Q: What does PBEsol give for Ni2Al3 (P6_3/mmc, no. 194) (at a pressure of 6 GPa)?
A: The density of states within about 0.2 eV of the Fermi level is 0.441 states/eV per atom.

Task: estimate the PBEsol result for TaW7 (I4/mmm, no. 139).
Answer: formation energy -0.1 eV/atom

Task: estimate the PBEsol result for NbZrN2 (P-6m2, no. 187).
Answer: computed band gap 0.0 eV

Q: What does evGW0@r2SCAN give for sulfur hexafluoride (SF6) (Im-3m, no. 229) (at a pressure of 6 GPa)?
A: The computed smallest direct gap is 13.53 eV.

Q: What does PBEsol give for Ca2CdAsBi (Cmc2_1, no. 36)?
A: The volume is 27 Å³/atom.

Task: estimate the PBEsol result for Zr5Au3 (P4/mmm, no. 123) (remark: without LO-TO splitting).
Answer: highest zone-center phonon 211 cm-1

Q: What does optPBE-vdW give for Ca2AgBiS4 (P2/m, no. 10)?
A: The hole mass (harmonic mean over directions) is 0.574 m_e.

Task: estimate the r2SCAN result for LuZn2SbO6 (R3, no. 146).
Answer: formation energy -2.2 eV/atom

Q: What does HSE06 give for SnTe3 (P4/nmm) (started as P21/m) (remark: doubtful: it includes the strain energy of another functional's geometry)?
A: The formation energy is 0.0 eV/atom.

Q: What does r2SCAN give for Ti3GeO (Cmcm, no. 63) (in the Zr3GeO lattice)?
A: The density of states within about 0.2 eV of the Fermi level is 0.691 states/eV per atom.

Task: estimate the rMS-RPBEl result for CsRb2MnO4 (I-42m, no. 121) (at a pressure of 0.5 GPa).
Answer: largest spin moment on one atom 1.635 μB

Task: estimate the r2SCAN+rVV10 result for 2H-MoSSe (P6_3mc, no. 186).
Answer: volume 19 Å³/atom